{"compound": "Cd2Br3Cl", "space_group": "Pm", "method": "hybrid DFT (HSE06)", "calculated Eg (1L) [eV]": 4.62}
{"compound": "ScCuOSe", "space_group": "P4/nmm", "system": "(001)-oriented surface, terminated by a half layer of Cu over Se", "method": "DFT (r2SCAN)", "calculated Eg(surface) [eV]": 0.73}
{"compound": "AlCuGeSe4", "space_group": "I-4", "system": "(110)-oriented surface, terminated by a half layer of AlSe2 over Se, from the bulk band edges", "method": "hybrid DFT (HSE06)", "CBM depth below vacuum [eV]": 4.70}
{"compound": "HfFe4Al8", "space_group": "I4/mmm", "system": "(101) surface, ending in Al over HfFe2Al2", "method": "DFT (r2SCAN)", "electron work function [eV]": 4.24}
{"compound": "SnZnBaS4", "space_group": "Fdd2", "system": "Sn-on-Zn antisite (Sn_Zn), at (0.11, 0.12, 0.75) on the 16b Wyckoff position", "method": "r2SCAN+rVV10 with HSE06 band edges", "remark": "further charges may be stable", "photoluminescence linewidth at 300 K for recombination of a conduction-band electron with the defect in charge state +1 [eV]": 0.50}
{"compound": "ZnAlSbTe", "space_group": "R3m", "method": "r2SCAN+rVV10", "E_f [eV per atom]": -0.38}
{"compound": "SnCaSr2Te4", "space_group": "P2/m", "system": "(001)-oriented surface, terminated by a half layer of SrSn over 2 Te", "method": "r2SCAN+rVV10", "unoccupied surface-state position below the conduction band edge [eV]": 0.13, "directionally averaged tensile surface stress [N/m]": 0.0}
{"compound": "tetragonal zirconium oxide", "space_group": "P4_2/nmc", "system": "N hopping between interstitial positions, charge state +3", "method": "DFT (r2SCAN)", "remark": "The lowest form's or the saddle's largest moves, in the smaller cell and then in HSE06, add up to over 0.8 Å, so HSE06's value is less sure", "E_mig for 3D diffusion [eV]": 0.93}
{"compound": "Ce3S4", "space_group": "I-43d", "system": "(110) surface, ending in Ce over S and, on the other side, ending in S over Ce", "method": "DFT (r2SCAN)", "γ_avg [J m⁻²]": 0.84, "mean direction-averaged surface stress (tensile positive) [N/m]": 0.1}
{"compound": "high-temperature clinoenstatite (magnesium metasilicate)", "space_group": "C2/c", "system": "substitutional F impurity at the O site (F_O), Wyckoff position 8f (0.12, 0.25, 0.16), at the chemical potential limit most favorable to the defect", "method": "r2SCAN with HSE06 band edges", "formation energy (charge +1, Fermi level at VBM) [eV]": -2.80, "formation energy (charge 0, Fermi level at VBM) [eV]": 2.94, "formation energy (charge -1, Fermi level at VBM) [eV]": 8.30}
{"compound": "D03 CoFe3", "system": "(111)-oriented surface, terminated by a half layer of Fe over Fe and Co", "method": "DFT (r2SCAN)", "sphere-integrated magnetisation of the outermost iron atoms [μB]": 3.01, "sphere-integrated magnetisation of the outermost cobalt atoms [μB]": 1.94}
{"compound": "monoclinic HfO2", "space_group": "P21/c", "system": "In on Hf's site next to Y on Hf's site", "method": "hybrid DFT (HSE06)", "M_tot (q = -2) [μB]": 0}
{"compound": "TaScMg2O6", "space_group": "R3", "system": "(11-20)-oriented surface, terminated by O over 2 O, from the bulk band edges", "method": "hybrid DFT (HSE06)", "ionization energy [eV]": 8.06}
{"compound": "NaHf2(AsO4)3", "space_group": "R-3c", "system": "interstitial H", "method": "r2SCAN with HSE06 band edges", "zero-phonon line (ZPL) for hole capture at q = -1 [eV]": 3.12, "reorganisation energy λ for hole capture by a centre of charge -1 [eV]": 1.55, "average vibrational quantum for hole capture by a center of charge -1 [meV]": 59, "Huang–Rhys factor (lower bound) for hole capture in the -1 charge state": 26.3, "classical nonradiative hole-trapping barrier (defect charge -1 before capture) [eV]": 0.39, "emission peak energy for radiative hole capture in charge state -1 [eV]": 1.57}
{"compound": "AuGa2", "space_group": "Fm-3m", "system": "(100) surface, ending in half a plane of Au over 2 Ga", "method": "DFT (r2SCAN)", "specific surface energy [J m⁻²]": 0.86}
{"compound": "Sr(ClO4)2·4H2O", "space_group": "P-1", "method": "r2SCAN+rVV10", "volume per atom [Å³ per atom]": 10.4}